## W_5 on one layer of hexagonal BN (h-BN), unreacted with the surface
rev-vdW-DF2 results
remark: the same calculation in r2SCAN+rVV10 missed its lab check
energy of the heaped or upright form less the flat-lying form: -2.26 eV

## third intermediate in the aqueous cleavage of the Si-O bond of Si(OH)3-OSi(OH)3 (a cluster model of SiO2) by water (helped by NH4⁺), 3 further explicit waters, etchant at 1 mol/L, associative path; at this point: adduct
B3LYP-D4/C-PCM results
d(Si–O) for the bond to the leaving group: 2.062 Å

## amorphous indium gallium zinc oxide with an atomic ratio of In:Ga:Zn = 1:2:1, Ga atom (bonded to 5 O; 3.88 Å from the defect) at interstitial H (charge +1; as a hydroxyl; nearest metals Zn at 2.3 Å, Ga at 2.5 Å, In at 2.7 Å, Zn at 2.8 Å and Ga at 3.0 Å)
DFT-r2SCAN results
remark: such values missed their lab check; a learned potential made the glass; includes a lasting rearrangement of the glass
C_Q (e²qQ/h) of ⁷¹Ga: 10.7 MHz
asymmetry parameter η of the electric field gradient tensor: 0.54

## antipolar orthorhombic (Pbca) Hf0.5Zr0.5O2 with Sc on 6.25% of the cation sites and compensating vacancies on 1.56% of the O sites, clamped to the polar phase's (111) plane at -2% biaxial strain, in its own lowest orientation, one quasi-random Hf15Zr15Sc2O63 cell
HSE06 on r²SCAN+rVV10 geometries results
remark: not checked against measurements
highest occupied electronic level measured from that of the polar Pca2_1 film, with energies lined up at the anions: -0.09 eV
conduction band minimum relative to that of the polar Pca21 film (aligned at the anions): -0.05 eV

## GaAs (space group F-43m, No. 216), Zn_Ga at the Ga core of the 30° Shockley partial dislocation, Burgers vector 1/6⟨112⟩, line along ⟨110⟩, glide plane (111), core structure: glide set, with its core atoms paired along the line, one defect per 16.0 Å of line
HSE06 on r²SCAN geometries results
remark: the same calculation in r2SCAN missed its lab check in Si; includes the potential of a charged line, which depends on the cell
Eb to the dislocation (Eb > 0 attractive), EF − E_VBM = 0.42 eV: 0.82 eV
Eb to the dislocation (Eb > 0 attractive), EF − E_VBM = 1.27 eV: 0.02 eV

## polar o-phase (Pca21) Hf0.5Zr0.5O2 (111) film with 3 layers of metal ions and vacuum on both sides, polar axis c, Hf and Zr in alternate planes, with 4 × (O replaced by 2 F) on each face per 45 Å² cell
PBEsol on r²SCAN+rVV10 geometries results
remark: not checked against measurements; it may have no barrier to the lower form; only metastable
vacuum level of the positively polarized surface relative to the negatively polarized surface: 0.18 eV

## zinc-blende BP (space group F-43m, No. 216), magnesium replacing boron
DD-RSH-CAM results
remark: this method missed its lab check
upper limit of the stable charge-state range: 1 e
minimum stable charge q_min: -1 e

## gas-phase dissociation Ag(MeCp)⁻ → Ag + MeCp⁻
ωB97M-V//ωB97X-D3(BJ) results
remark: not checked against measurements
reaction energy for dissociation at 0 K: 1.04 eV

## gas-phase dissociation nPrSH → C2H5 + CH2SH, parent molecule: 1-propanethiol
ωB97M-V//ωB97X-D3(BJ) results
remark: not checked against measurements
BDE at 0 K: 3.48 eV

## perovskite-phase CaZrO3, (001) film at +1% biaxial strain, space group P21/m
r²SCAN+rVV10 results
remark: not checked against measurements
O-projected weight of the valence band edge: 0.96
fractional contribution of zirconium to the conduction band edge: 0.86
fractional contribution of oxygen to the conduction band edge: 0.08
fractional contribution of calcium to the conduction band edge: 0.06

## substitutional Si at the Ti site 4.0 Å below the Al-terminated Al3Ti(110) surface, Si relaxes off the site
BEEF-vdW on rescaled rev-vdW-DF2 geometries results
remark: the same calculation in rev-vdW-DF2 missed its lab check on pure metals
Si-for-Ti substitution energy vs. solid silicon and titanium: 2.16 eV

## In-Zn-O in the amorphous phase (In:Zn at. ratio 1:3), O atom (bonded to 3 In and 2 Zn; to 2 In and 2 Zn without the defect; 2.74 Å from the defect) at an O vacancy holding one H (charge +1; as H on metal; the missing O was bonded to 1 In and 3 Zn; nearest metals Zn at 1.7 Å, In at 2.1 Å, Zn at 2.2 Å, Zn at 2.5 Å and Zn at 3.1 Å)
DFT-r2SCAN results
remark: such values missed their lab check; a learned potential made the glass
¹⁷O C_Q: -2.51 MHz
asymmetry parameter η of the electric field gradient tensor: 0.34

## amorphous InGaZnO4, reaction In-O + H2O → In-OH + H-O of one molecule with one In-O bond, at one 2.13 Å bond picked for a low transition state, with the attacked In bonded to 5 O, and the leaving O to 1 Ga and 2 In at angles of 94° and 120° to the bond
transition-state theory on r²SCAN+rVV10 results
remark: not checked against measurements; a learned potential made the glass; other bonds change too; includes the molecule's move from another atom, where it may react more easily; the attacked bond doesn't fully break; no tunnelling or back reaction
pre-exponential factor including the ZPE term at 25 °C (log10 of the value in s⁻¹): 14.5
pre-exponential factor including the ZPE term at 400 °C (log10 of the value in s⁻¹): 13.8
pre-exponential factor including the ZPE term at 900 °C (log10 of the value in s⁻¹): 13.7

## amorphous In-Ga-Zn oxide (In:Ga:Zn = 2:1:1), O atom (bonded to 3 In and 1 Zn; 3.13 Å from the defect) at interstitial H (charge -1; as H on metal; nearest metals Zn at 1.7 Å, In at 2.0 Å, Ga at 2.7 Å, In at 3.2 Å and In at 3.3 Å)
DFT-r2SCAN results
remark: not checked against measurements; a learned potential made the glass; usually not the lowest form at this charge; without the cell's charged background, about 0.2 eV higher per unit of positive charge; with the core hole its sign may differ
initial-state chemical shift of the O 1s binding energy from its mean in the defect-free film: 0.00 eV
ΔEB(O 1s, initial state) with respect to the same site in the defect-free cell: -0.11 eV

## Si-I, substitutional erbium, charge -1, Er relaxed off the site
DFT-PBEsol results
remark: from a small supercell, whose images affect the defect strongly; rough, as it relaxed to another structure than r2SCAN's; that move may be an artifact of one k-point; rough, as its distortion may be an artifact of one k-point
d(Er–Si) for the nearest Si atom among the neighbours of Er and of its original site: 2.71 Å
radial force constant for the shortest Er–Si contact (counting Si atoms neighbouring Er or its unrelaxed site): 6.2 eV/Å²
interatomic distance from Er to its 2nd nearest Si among the neighbours of Er and of its original site: 2.75 Å
Er–Si bond-stretching force constant k (2nd closest Si among the neighbours of Er and of its original site): 5.9 eV/Å²
Er–Si distance for the 3rd nearest Si atom among the neighbors of Er and of its initial site: 2.85 Å
stretching constant k(Er–Si) for the 3rd nearest Si among atoms neighboring Er or its starting site: 4.1 eV/Å²

## bare c(4×4)β-reconstructed GaAs(001) surface, neutral C atom on As's site, 1.28 nm² cell
HSE06-D3(BJ)//r²SCAN+rVV10 results
remark: r2SCAN+rVV10 missed its lab check; its electronic state is in doubt; may include the trapping of the dopant's carrier
segregation energy from the eighth atomic layer to the top atomic layer (negative if favourable): -0.11 eV
segregation energy from the eighth atomic layer to the second atomic layer (a fourfold site next to two anions) (negative if favourable): -0.36 eV
segregation energy from the eighth atomic layer to the second atomic layer (a threefold site next to one anion) (negative if favourable): -0.22 eV
segregation energy from the eighth atomic layer to the fourth atomic layer (negative if favourable): -0.53 eV
segregation energy from the eighth atomic layer to the sixth atomic layer (negative if favourable): 0.01 eV

## reaction Co(iPr-dad)2(g) + 2 SiH4(g) → CoSi2(s) + 8/3 CH3CCH(g) + 2 CH3CN(g) + C2H4(g) + 2 HCN(g) + 26/3 H2(g), iPr-dad: 1,4-diisopropyl-1,4-diazabutadiene
ωB97M(2) with measured sublimation enthalpies and rev-vdW-DF2's formation energy of the solid results
remark: the same calculation in ωB97M-V missed its lab check
ΔHr at 298 K: 8.62 eV

## oxidative addition Ir(acac)(CO) (g) + H2 (g) → IrH2(acac)(CO) (g), acac: acetylacetonate
ωB97X-D3(BJ) results
q_Hirshfeld(Ir) in the first reactant: 0.11 e
r_H–H (reacting bond, reactant 2): 0.76 Å
Mayer bond order of the reacting H–H bond in the second reactant: 1.00

## amorphous indium gallium zinc oxide with an atomic ratio of In:Ga:Zn = 5:1:3, Zn atom (bonded to 4 O; 3.69 Å from the defect) at interstitial H (charge +1; as a hydroxyl; nearest metals In at 2.5 Å, In at 2.6 Å, In at 2.7 Å, In at 2.7 Å and In at 3.0 Å)
DFT-r2SCAN results
remark: not checked against measurements; a learned potential made the glass; without the cell's charged background, about 0.2 eV higher per unit of positive charge; with the core hole its sign may differ
initial-state chemical shift of the Zn 1s binding energy from its mean in the defect-free film: 0.12 eV
ΔEB(Zn 1s, initial state) with respect to the same site in the defect-free cell: -0.04 eV

## gas-phase dissociative ionization e⁻ + InEt → In + C2H5⁺ + 2 e⁻
B2GP-PLYP-D3(BJ)//ωB97X-D3(BJ) results
remark: not checked against measurements
0 K thermochemical limit for the reaction: 10.03 eV

## a single W adatom on W(110) with Bi in a quarter of its top layer
DFT-PBEsol results
remark: the same calculation in r2SCAN+rVV10 missed its lab check on metal adatoms; the adatom is metastable, as it's lower once it enters or rearranges the surface; the added element's arrangement is assumed
adsorption energy relative to the free atom (negative = bound): -6.448 eV

## gaseous Ta(OMe)5
PBE0-D3(BJ) results
shortest Ta-O distance, centre to ligand: 1.887 Å
longest Ta–O coordination distance at the Ta center: 1.918 Å
IAO charge on the central Ta: 1.85 e
QTAIM charge on the central Ta: 3.02 e

## baddeleyite (ZrO2), hydrogen in an interstitial position, charge +1, C1 symmetry, local vibrational mode: the highest of 2, mainly a stretch of O-H
DFT-r2SCAN results
vibrational frequency in the harmonic approximation: 3512 cm⁻¹
harmonic frequency with the defect's H replaced by D: 2553 cm⁻¹
¹⁸O-labelled mode wavenumber in the harmonic approximation (label replacing one ¹⁶O at 0.98 Å from the H of the defect): 3501 cm⁻¹

## H_i in a-In-Ga-O (In:Ga = 1:1), charge +1, as a hydroxyl whose O is bonded to Ga at 1.94 Å, In at 2.22 Å, with the next O 2.43 Å from H
DFT-r2SCAN results
remark: a learned potential made the glass; this method's wavenumbers just missed their lab check
ν_O-H (harmonic): 3709 cm⁻¹
oxygen–hydrogen bond length: 0.968 Å
Bader charge on H: 0.58 e